Crystal; Space group; Functional; Remark; Result
monoclinic ScAg5Se4; C2/m, monoclinic; r2SCAN; -; "elastic constant (C11) 121 GPa; elastic constant (C12) 48.6 GPa; elastic constant (C13) 58.8 GPa; elastic constant (C22) 83.1 GPa; elastic constant (C23) 43.2 GPa; elastic constant (C33) 86.1 GPa"
tetragonal ZnNi2Ta2; P4/mbm, tetragonal; r2SCAN; -; "elastic constant (C11) 293 GPa; elastic constant (C12) 138 GPa; elastic constant (C13) 187 GPa; elastic constant (C33) 276 GPa; elastic constant (C44) 105 GPa; elastic constant (C66) 112 GPa"
monoclinic In2ScYTe4; P2/m, monoclinic; r²SCAN+rVV10; -; "elastic constant (C11) 65.5 GPa; elastic constant (C12) 16.4 GPa; elastic constant (C13) 22.6 GPa; elastic constant (C22) 65.2 GPa; elastic constant (C23) 22.4 GPa; elastic constant (C33) 57.3 GPa"
rhombohedral ZnK2Rb2Sb2; R-3m, rhombohedral; r²SCAN+rVV10; -; "elastic constant (C11) 24.2 GPa; elastic constant (C12) 8.7 GPa; elastic constant (C13) 5.4 GPa; elastic constant (C33) 35.9 GPa; elastic constant (C44) 3.4 GPa; elastic constant (C14) 0.7 GPa"
YNbB3; P21/m; r2SCAN; -; "elastic constant (C44) 158 GPa; elastic constant (C55) 130 GPa; elastic constant (C66) 180 GPa; elastic constant (C15) -21.0 GPa; elastic constant (C25) 13.0 GPa; elastic constant (C35) 39.2 GPa"
tetragonal ZnCoBaP; P4/nmm, tetragonal; r²SCAN+rVV10; elastically unstable; "elastic constant (C11) 104 GPa; elastic constant (C12) 21.4 GPa; elastic constant (C13) 33.7 GPa; elastic constant (C33) 83.0 GPa; elastic constant (C44) -2.8 GPa; elastic constant (C66) 39.1 GPa"
rhombohedral Ni8La3Sr; R3m, rhombohedral; r2SCAN; -; "elastic constant (C11) 141 GPa; elastic constant (C12) 85.1 GPa; elastic constant (C13) 82.6 GPa; elastic constant (C33) 146 GPa; elastic constant (C44) 25.7 GPa; elastic constant (C14) -2.7 GPa"
VPd2Cu2; C2/m; r2SCAN; -; elastic constant (C46) 6.2 GPa
monoclinic Zn11MnY; C2/m, monoclinic; r2SCAN; -; "elastic constant (C11) 150 GPa; elastic constant (C12) 57.2 GPa; elastic constant (C13) 53.1 GPa; elastic constant (C22) 153 GPa; elastic constant (C23) 72.3 GPa; elastic constant (C33) 164 GPa"
MgSc6Se8; Fm-3m; r2SCAN; -; "elastic constant (C11) 178 GPa; elastic constant (C12) 27.4 GPa; elastic constant (C44) 37.8 GPa"
monoclinic Rh2BaSi9; C2/c, monoclinic; r2SCAN; -; "elastic constant (C44) 72.8 GPa; elastic constant (C55) 82.0 GPa; elastic constant (C66) 78.4 GPa; elastic constant (C15) 1.9 GPa; elastic constant (C25) -2.2 GPa; elastic constant (C35) -3.5 GPa"
triclinic Mn3Ca4SbO12; P-1, triclinic; r²SCAN+U; -; "elastic constant (C11) 290 GPa; elastic constant (C12) 122 GPa; elastic constant (C13) 123 GPa; elastic constant (C22) 280 GPa; elastic constant (C23) 114 GPa; elastic constant (C33) 297 GPa"
Ba3RhO6; C2/m; r2SCAN; -; elastic constant (C46) -12.9 GPa
triclinic Sr2P2TeO9; P-1, triclinic; r2SCAN; -; "elastic constant (C24) 5.2 GPa; elastic constant (C25) 6.0 GPa; elastic constant (C26) 11.8 GPa; elastic constant (C34) -18.5 GPa; elastic constant (C35) 9.9 GPa; elastic constant (C36) -6.2 GPa"
triclinic Ga2ZnSe3S; P1, triclinic; r2SCAN; -; "elastic constant (C44) 39.8 GPa; elastic constant (C55) 39.9 GPa; elastic constant (C66) 39.1 GPa; elastic constant (C14) 0.4 GPa; elastic constant (C15) -3.3 GPa; elastic constant (C16) 2.8 GPa"
tetragonal Pd2Nb; I4/mmm, tetragonal; r2SCAN; -; "elastic constant (C11) 238 GPa; elastic constant (C12) 226 GPa; elastic constant (C13) 149 GPa; elastic constant (C33) 358 GPa; elastic constant (C44) 76.6 GPa; elastic constant (C66) 127 GPa"
BaBi2F12; P1; r²SCAN+rVV10; -; "elastic constant (C44) 15.5 GPa; elastic constant (C55) 11.2 GPa; elastic constant (C66) 6.9 GPa; elastic constant (C14) 1.0 GPa; elastic constant (C15) -5.0 GPa; elastic constant (C16) 1.7 GPa"
orthorhombic PtSr2Ba3; Immm, orthorhombic; r2SCAN; -; "elastic constant (C11) 26.9 GPa; elastic constant (C12) 8.9 GPa; elastic constant (C13) 3.7 GPa; elastic constant (C22) 29.4 GPa; elastic constant (C23) 8.4 GPa; elastic constant (C33) 23.9 GPa"
tetragonal antimony trichloride difluoride (SbCl3F2); I-4, tetragonal; r²SCAN+rVV10; -; elastic constant (C16) -3.8 GPa
triclinic VCu2BiO6; P-1, triclinic; r2SCAN; -; "elastic constant (C11) 170 GPa; elastic constant (C12) 74.4 GPa; elastic constant (C13) 67.3 GPa; elastic constant (C22) 132 GPa; elastic constant (C23) 78.7 GPa; elastic constant (C33) 163 GPa"
cubic Fe4NbZr; F-43m, cubic; r2SCAN; -; "elastic constant (C11) 254 GPa; elastic constant (C12) 99.0 GPa; elastic constant (C44) 95.0 GPa"
monoclinic In5Mn2Nb4; P2/m, monoclinic; r2SCAN; -; "elastic constant (C11) 187 GPa; elastic constant (C12) 63.6 GPa; elastic constant (C13) 63.6 GPa; elastic constant (C22) 175 GPa; elastic constant (C23) 73.2 GPa; elastic constant (C33) 202 GPa"
monoclinic Au6RhMg2; C2/m, monoclinic; r2SCAN; -; "elastic constant (C44) 47.2 GPa; elastic constant (C55) 33.1 GPa; elastic constant (C66) 61.7 GPa; elastic constant (C15) -1.1 GPa; elastic constant (C25) 4.8 GPa; elastic constant (C35) 0.2 GPa"
orthorhombic AlRhLa2; Amm2, orthorhombic; r2SCAN; -; "elastic constant (C11) 67.2 GPa; elastic constant (C12) 36.8 GPa; elastic constant (C13) 54.3 GPa; elastic constant (C22) 75.1 GPa; elastic constant (C23) 53.6 GPa; elastic constant (C33) 87.0 GPa"